MoF6 + Ga(CH3)3 → Mo(CH3)F5 + Ga(CH3)2F TS (ligand exchange, gas phase), singlet path by ωB97X-V => incipient Ga–F bond distance 2.12 Å, MBO of the forming Ga–F bond 0.18